Calculated properties

baddeleyite-type HfO2, In–Ca complex (In_Hf–Ca_Hf) by hybrid DFT (HSE06) → binding energy E_b (> 0 is attractive) for Ca_Hf^-2 + In_Hf^-1 -> (Ca_Hf-In_Hf)^-3 -0.33 eV